Crystal	Space group	Case	Functional	Remark	Result
MnNi3Co	I4mm	-	SevenNet-l3i5 (machine-learned potential)	-	lowest zone-center optical phonon frequency (negative if imaginary) 158.3 cm^-1
Au2AlInO4	R-3m	-	HSE06 hybrid DFT	-	formation enthalpy -1.37 eV/atom
V3Re4Si	Pmmm	constrained to the V3Mn4Si lattice	r2SCAN meta-GGA	-	mean density of states in a window of roughly ±0.2 eV centred on E_F 0.480 states/eV per atom
PdPtNi6	P-6m2	spin polarisation off	RPA@PBEsol	doubtful: it includes the strain energy of another functional's geometry	total energy minus that of the run with ferromagnetic starting moments 133.5 meV per Ni atom
Ba3V2O7	I4/mmm	-	HSE06 hybrid DFT	-	magnetic moment 0.17 μ_B/atom
Cd5Hg2Te7	R3m	biaxial ε_∥ = +1.5%, (0001) plane	r2SCAN meta-GGA	-	mean atomic volume 36.0 Å^3/atom
Mg2Ti2Ir2InAl	P-4m2	biaxial ε_∥ = +0.5%, (001) plane	HSE06 hybrid DFT	-	theoretical direct band gap 1.569 eV; median ħω of optical transitions 3.498 eV; strain energy 0.280 meV/atom; ⟨σ_∥⟩ (tension positive) 0.722 GPa
CaLaGeSn	Amm2	-	AM05	-	mean density of states in a window of roughly ±0.2 eV centred on E_F 0.674 states/eV per atom; mean Fermi speed 3.119 10⁵ m/s
LuAu4	C2/m	-	MS0	-	mean density of states in a window of roughly ±0.4 eV centred on E_F 0.237 states/eV per atom
CsRb3P2Br10	Pmm2	at 0.5 GPa	r²SCAN+D3(BJ)	-	theoretical direct band gap 2.702 eV
MnB	Cmcm	+2% biaxial strain in the (001) plane	DFT (PBEsol)	-	mean density of states in a window of roughly ±0.2 eV centred on E_F 0.579 states/eV per atom; mean Fermi speed 2.821 10⁵ m/s; spin polarization P close to the Fermi level 17.24 %; highest spin moment of any atom 1.671 μB; strain energy 10.18 meV/atom; ⟨σ_∥⟩ (tension positive) 10.03 GPa
CaMgPb2P4	Aem2	-	AM05	-	mean density of states in a window of roughly ±0.4 eV centred on E_F 0.149 states/eV per atom
ZrB12	Fm-3m	-	DFT-LDA	-	formation enthalpy -0.23 eV/atom
MgAg2Zn	P4/mmm	-	DFT-LDA	doubtful	mean Fermi speed 12.68 10⁵ m/s
C5FeS5	C2/c	-	rVV10	-	mean atomic volume 22.2 Å^3/atom
PdCu2In2	R-3m	-	HSE03	-	theoretical bandgap energy 0.00 eV
UAu2	Cmmm	biaxially strained by +3% in the (001) plane, cell otherwise fixed	HSE06 hybrid DFT	-	theoretical bandgap energy 0.00 eV
CaLa2CoBi	Imma	biaxial ε_∥ = -0.5%, (001) plane	r2SCAN meta-GGA	-	mean atomic volume 29.2 Å^3/atom
Sc4IrCu3	I4/mmm	I4/mmm ordering, 42% unlike pairs	HSE06 hybrid DFT	doubtful: it includes the strain energy of another functional's geometry	relative energy E_rel (reference: P4/mmm ordering) -12.17 meV/atom
LiNbIrAl	P-43m	-	optPBE-vdW	-	formation enthalpy -0.38 eV/atom
YSn3	Cmcm	external pressure of 2 GPa	r²SCAN+SOC	-	mean density of states in a window of roughly ±0.2 eV centred on E_F 0.357 states/eV per atom
La2CI2	P-3m1	-	BEEF-vdW	-	mean atomic volume 33.5 Å^3/atom
C5H8Cl8Nb2O5	P21/c	-	DFT-LDA	doubtful: it includes the strain energy of another functional's geometry	formation enthalpy -1.05 eV/atom
Pb3SnMgTe5	R3m	[11-20] axis strained by -3%, remaining dimensions unchanged	HSE06 hybrid DFT	-	theoretical direct band gap 0.918 eV